Simulation summary

RPBE//rev-vdW-DF2 run on cyclo[CH2CH2CH2CHCH]* + * → cyclo[CH2CH2CHCHCH]* + H* over Ir(211) (remark: not checked against measurements) finished: energy change of the surface reaction, each species adsorbed on its own = -0.54 eV
r2SCAN+rVV10 run on bare Si(100), with buckled dimers (p(2×2)), reaction Si3H8 → Si2H5* + SiH3*, 1.18 nm² cell (remark: not checked against measurements) finished: reaction energy to the adsorbed products, relative to the separated reactants = -2.56 eV
RPBE//rev-vdW-DF2 run on bond scission of adsorbed CH2N that gives HCN* and H* on ruthenium (0001) (remark: not checked against measurements) finished: energy change of the surface reaction, each species adsorbed on its own = 0.23 eV
rev-vdW-DF2 run on elementary step RhCl(PF3)* → RhCl* + PF3* over Rh(111) in the presence of 4.0 preadsorbed CO species per nm², 1.01 nm² cell (remark: this method puts whole depositions too far uphill) finished: energy change of the surface reaction, each species adsorbed on its own = -0.06 eV
r2SCAN+rVV10//rev-vdW-DF2 run on elementary step H2O* → OH* + H* at the Al/Sc-terminated (111) surface of Al3Sc (remark: not checked against measurements) finished: energy change of the surface reaction, each species adsorbed on its own = -1.28 eV
optB88-vdW//rev-vdW-DF2 run on the reaction SiF2N(CH3)2* → N(CH3)2* + SiF2* on Si-terminated C49-TiSi2(021) (axes a < c < b) (remark: not checked against measurements) finished: energy change of the surface reaction, each species adsorbed on its own = -0.17 eV
rev-vdW-DF2 run on the reaction cyclo[CH(SiCl2)CHCHCHCH]* → (Cp)* + SiCl2* on Si-terminated MnP-type RhSi(011) (axes b < a < c) (remark: not checked against measurements) finished: energy change of the surface reaction, each species adsorbed on its own = 0.65 eV
rev-vdW-DF2 run on reaction CH3N(CH3)CH2CHN(CH3)CH3* + O* → CH3N(CH3)CHCHN(CH3)CH3* + OH* on the Co(0001) surface (remark: not checked against measurements) finished: energy change of the surface reaction, each species adsorbed on its own = 0.02 eV
optB88-vdW//r2SCAN+rVV10 run on bare Cu(111), reaction Ru(EtCp)2 → C14H17Ru* + H* (by C-H scission; Ru(EtCp)2 = bis(ethylcyclopentadienyl)ruthenium) at a full inhibitor layer of methanethiol (bound by MeSH → CH3S* + ½ H2; 6.1 per nm²), less one molecule per cell,, 1.48 nm² cell (remark: not checked against measurements; the inhibitors move aside, over an unknown barrier) finished: reaction energy to the adsorbed products, relative to the separated reactants = 0.45 eV
RPBE//rev-vdW-DF2 run on dissociation of adsorbed CH3OH into adsorbed CH2OH and adsorbed H on the Ru/Si-terminated (110) surface of CsCl-type RuSi (remark: not checked against measurements) finished: energy change of the surface reaction, each species adsorbed on its own = 0.76 eV
rev-vdW-DF2 run on dissociation step H2* → 2H* on the silicon-terminated (011) surface of PtSi (indexed with b < a < c) (remark: not checked against measurements) finished: energy change of the surface reaction, each species adsorbed on its own = -1.23 eV
r2SCAN on r2SCAN+rVV10 geometries run on hydrogenated amorphous silicon carbide (SiC:H) with 42% H (modelled as Si40C44H60), reaction Si-CH3 + HCl → Si-Cl + CH4 of one molecule with one Si-CH3 bond, mean over 3 typical bonds (remark: the same calculation in r2SCAN+rVV10 missed its lab check on reaction energies; the glass is a bond-switching model) finished: reaction energy E_rxn (w.r.t. the isolated molecule and bare glass, by-product outgassed, negative if downhill) = -1.30 eV
RPBE//r2SCAN+rVV10 run on β-phase Si3N4(0001) with surface group densities of 6.0 nm⁻² (NH2) and 6.0 nm⁻² (NH), reaction N-H* + MoCl5 → N-MoCl4* + HCl (first ligand exchange), 1.50 nm² cell (remark: not checked against measurements; other bonds change too) finished: ΔE_rxn from the separated reactants to the separated products = -0.77 eV
optB88-vdW//rev-vdW-DF2 run on reaction Ir(acac)* + H* → Ir* + Hacac* on Al/Ir-terminated IrAl(110), Hacac: acetylacetone (enol), acac: acetylacetonate (remark: this method puts whole depositions too far uphill) finished: energy change of the surface reaction, each species adsorbed on its own = 0.53 eV
optB88-vdW//rev-vdW-DF2 run on the reaction SiCl2I2* → SiClI2* + Cl* on Si-terminated CoSi2(111) (remark: not checked against measurements) finished: energy change of the surface reaction, each species adsorbed on its own = -0.80 eV
rev-vdW-DF2//r2SCAN+rVV10 run on Au(111) with 0.9 Br/nm² on the terrace, etch step *Au + *Br → AuBr(g) (the Au is an adatom, and takes Br from the terrace), 1.16 nm² cell (remark: not checked against measurements; another form of the site takes a further ligand with no barrier) finished: ΔE_rxn (to separated products) = 2.08 eV, reaction energy with the adsorbed products as the final state = -0.25 eV
rev-vdW-DF2//r2SCAN+rVV10 run on α-cristobalite SiO2(101) with 4.9 single silanols per nm², reaction O-H* + WCl5 → O-WCl4* + HCl (first ligand exchange), 1.63 nm² cell (remark: not checked against measurements) finished: ΔE_rxn from the separated reactants to the separated products = -0.53 eV, reaction energy to the adsorbed product state, referenced to the separated reactants, before desorption = -1.02 eV, desorption energy of the gaseous product = 0.49 eV
rev-vdW-DF2 run on surface reaction SiI3OC(CH3)(CHC(CH3)(O))(ads) → SiI2OC(CH3)(CHC(CH3)(O))(ads) + I(ads) on IrSi(011) with Si termination (b < a < c setting) (remark: not checked against measurements; a lower, chelated state may have been missed) finished: energy change of the surface reaction, each species adsorbed on its own = -1.81 eV
r2SCAN+rVV10//rev-vdW-DF2 run on reaction NiCl* → Ni* + Cl* on Ni-terminated δ-Ni2Si(100) (axes b < a < c) (remark: this method puts whole depositions too far uphill) finished: energy change of the surface reaction, each species adsorbed on its own = 0.23 eV
optB88-vdW//rev-vdW-DF2 run on bond scission of adsorbed SiHCl3 that gives SiHCl2* and Cl* on molybdenum (321) (remark: not checked against measurements) finished: energy change of the surface reaction, each species adsorbed on its own = -3.41 eV
PBE0-D3(BJ) on r2SCAN+rVV10 geometries run on organosilicate glass (SiCOH) with one methyl group to each Si (modelled as Si22C22O33H66), reaction Si-O + HF → Si-F + H-O of one molecule with one Si-O bond, at one 1.63 Å bond picked as typical, with the attacked Si bonded to 3 O and 1 C, and the leaving O to 2 Si at an angle of 133° to the bond (remark: the same calculation in r2SCAN+rVV10 missed its lab check on reaction energies; the glass is a bond-switching model) finished: net reaction energy E_rxn (reference: molecule in vacuum and empty glass matrix, negative values favorable) = -0.24 eV
RPBE//rev-vdW-DF2 run on reaction Ru(chd)* → Ru(cyclo[CH2CHCHCHCHCH])* + H* on Al-terminated RuAl(100), chd: 1,3-cyclohexadiene (remark: this method puts whole depositions too far uphill) finished: energy change of the surface reaction, each species adsorbed on its own = 0.24 eV
optB88-vdW//rev-vdW-DF2 run on step in which surface-bound Al(N(CH3)2)3 and RhCl(CO)2 react to leave Al(N(CH3)2)3Cl and Rh(CO)2 bound to the (110) face of RhAl terminated by aluminum and rhodium (remark: this method puts whole depositions too far uphill) finished: energy change of the surface reaction, each species adsorbed on its own = -0.53 eV
ωB97M-V//r2SCAN+rVV10 run on clean GaN(10-10), reaction NH3(g) → NH2* + H* (dissociative adsorption; NH2 goes to the Ga atom and H to the N atom) at two bonded surface atoms (bare Ga and bare N), 1.32 nm² cell (remark: not checked against measurements; a state may be no true minimum) finished: energy of the product relative to the separated reactants = -2.02 eV
RPBE//rev-vdW-DF2 run on NH3_ads → NH2_ads + H_ads on aluminum-terminated theta-phase CuAl2(001) (remark: not checked against measurements) finished: energy change of the surface reaction, each species adsorbed on its own = -0.30 eV
optB88-vdW//r2SCAN+rVV10 run on a-HfO2 (6.7 OH/nm²), reaction Hf(NMe2)4 → HfC8H24N4(H)* (in which the surface's O-H bond parts, with what it took from the surface in brackets; Hf(NMe2)4 = tetrakis(dimethylamido)hafnium) at a full inhibitor layer of ethanol (bound by EtOH + OH* → C2H5O* + H2O; 5.9 per nm²), 1.19 nm² cell (remark: not checked against measurements; a product has no bond to the surface, and might desorb; one patch of a glass that a learned potential made) finished: reaction energy to the adsorbed products, relative to the separated reactants = 0.66 eV
r2SCAN+rVV10 run on otherwise H-terminated Ge(001)-(2×1), reaction BH3(g) → BH2* + H* (dissociative adsorption) at the two atoms of one dimer (bare Ge and bare Ge), 2.56 nm² cell (remark: not checked against measurements; other bonds change too) finished: energy of the product relative to the separated reactants = -1.76 eV
rev-vdW-DF2//r2SCAN+rVV10 run on amorphous WO3 with 4.1 OH per nm² (a model of tungsten's native oxide), reaction O-H* + MoCl5 → O-MoCl4* + HCl at a full inhibitor layer of butylphosphonic acid (bound by BuPO3H2 + OH* → PC4H10O3* + H2O; 1.4 per nm²), 1.46 nm² cell (remark: not checked against measurements; one patch of a glass that a learned potential made; the separated products may be too high) finished: ΔE_rxn (separated reactants → separated products) = 0.70 eV
optB88-vdW//rev-vdW-DF2 run on the reaction CH3N(CH3)CH2CH2NCH3* → CH3N(CH3)CH2CH2NCH2* + H* on Ni/Si-terminated NiSi(111) (remark: not checked against measurements) finished: energy change of the surface reaction, each species adsorbed on its own = -0.20 eV
HSE06-D3(BJ)//r2SCAN+rVV10 run on ZnF2 (110) surface, ligand transfer F* + Hhfac → hfac* + HF, which hands hfac to a top Zn atom (originally bonded to 5 F), 1.65 nm² cell (remark: not checked against measurements; the product has a lower form) finished: ΔE_rxn (separated reactants → separated products) = -0.02 eV
optB88-vdW//r2SCAN+rVV10 run on a-Al2O3 (7.2 OH/nm²), reaction O-H* + HfCl4 → O-HfCl3* + HCl at a full inhibitor layer of butylphosphonic acid (bound by BuPO3H2 + OH* → PC4H10O3* + H2O; 5.4 per nm²), less one molecule per cell,, 1.11 nm² cell (remark: not checked against measurements; one patch of a glass that a learned potential made; the reference layer relaxed to a lower form; the slab has a lower form) finished: ΔE_rxn (separated reactants → separated products) = 0.26 eV
r2SCAN+rVV10 run on Cl-terminated Si(001)-(2×1) under +1.5% in-plane strain, reaction Ge (second layer) + Si (top layer) → Ge (top layer) + Si (second layer) (direct exchange between the top two layers; the two bonded atoms swap places directly, with no adatom or vacancy to help), 2.44 nm² cell (remark: not checked against measurements) finished: ΔE_rxn = 0.35 eV